At the r²SCAN level, orthorhombic La₄CoInTe (Cmcm) shows a total DOS at the Fermi energy calculated with SOC of 0.69 per eV per atom.

According to r²SCAN, tetragonal Sr₂CaMg₃ (P4/mmm) has a ΔHf of -0.06 eV per atom.